Task: estimate the optB88-vdW result for tetragonal LiCuIn₂Te₄ (space group #82) (+1% (001) biaxial strain).
Answer: electron band mass 0.09 m0

Q: What does RPBE give for K2Ca2Cl5Br (space group Cmmm)?
A: The electron band mass is 0.47 m0.

Task: estimate the PBEsol+SOC result for CsKMgSe2 (space group P-4m2) (on the lattice of CsKMgTe2).
Answer: electron band mass 0.26 m0

Task: estimate the LDA result for wurtzite aluminum nitride (space group #186).
Answer: electron band mass 0.32 m0

Q: What does TASK give for CuAu-ordered AlGaAs₂?
A: The electron band mass is 0.17 m0.

Q: What does PBE give for monoclinic YGa₃Al₂N₆ (space group #8)?
A: The electron band mass is 0.21 m0.

Q: What does AM05 give for rhombohedral MgBi₂TiS₆ (space group #146)?
A: The electron band mass is 1.07 m0.

Q: What does LDA give for polar orthorhombic hafnium oxide (space group #29) (+1% (001) biaxial strain)?
A: The electron band mass is 1.77 m0.

Q: What does WC give for trigonal ScLuO₃ (space group #156)?
A: The electron band mass is 0.96 m0.

Q: What does rev-vdW-DF2 give for monoclinic SnGe₃O₄ (space group #6)?
A: The electron band mass is 0.59 m0.

Task: estimate the PBE result for cubic LuNiP (space group #216).
Answer: electron band mass 0.64 m0

Task: estimate the r2SCAN+D3(BJ) result for trigonal Sn₃S₅Se (space group #156) (-2.25% (0001) biaxial strain).
Answer: electron band mass 0.38 m0